vacuum-separated HfO2 (111) slab containing 5 cation planes and constructed from the non-centrosymmetric orthorhombic structure (space group Pca2_1), P along [001], double-sided H2O adsorption (3 per face) with 1 H⁺ removed at P+ and re-adsorbed at P−, all per 45 Å² cell by r2SCAN+rVV10 (remark: not checked against measurements) -> polar displacement at the film centre normalised to bulk, projected on the bulk polarisation direction 101 %, magnitude of the in-plane cation–anion polar displacement at the film center 0.229 Å, mid-slab polar offset of cations from anions in the direction of the positive surface 0.179 Å
vacuum-separated Hf0.5Zr0.5O2 (101) slab containing 12 cation planes and constructed from the non-centrosymmetric orthorhombic structure (space group Pca2_1), spontaneous polarization along c, Hf and Zr on alternating atomic planes, 1 F⁻ per 37 Å² added at the positive surface with an equal number of O exchanged for F at the negative one by r2SCAN+rVV10 (remark: not checked against measurements) -> polar displacement at the film centre normalised to bulk, projected on the bulk polarisation direction 108 %, magnitude of the in-plane cation–anion polar displacement at the film center 0.220 Å, mid-slab polar offset of cations from anions in the direction of the positive surface 0.220 Å
vacuum-separated ZrO2 (110) slab containing 8 cation planes and constructed from the non-centrosymmetric orthorhombic structure (space group Pca2_1), P ∥ c, 1 × (O → NH) per face, 37 Å² cell by r2SCAN+rVV10 (remark: not checked against measurements) -> polar displacement at the film centre normalised to bulk, projected on the bulk polarisation direction 97 %, magnitude of the in-plane cation–anion polar displacement at the film center 0.280 Å, mid-film cation–anion polar displacement (out-of-plane magnitude) 0.000 Å